Calculated properties

Task: estimate the DFT (r2SCAN) result for Tb3Ir2Ge3 [Cmcm].
Answer: formation energy per atom -1.03 eV atom⁻¹